DFT results

| Crystal | Symmetry | System | Method | Result |
|---|---|---|---|---|
| orthorhombic MnNiSSe | Pmc2$_{1}$ | uniaxial strain ∥ [100]: +1% | DFT (PBEsol) | density of states within about 0.2 eV of the Fermi energy 0.422 states/eV per atom; spin polarisation near the Fermi level 79.14 %; maximum local spin moment 3.351 μ_B |
| tetragonal CaBe$_{2}$Ge$_{2}$ | P4/nmm | - | WC | density of states within about 0.2 eV of the Fermi energy 0.133 states/eV per atom |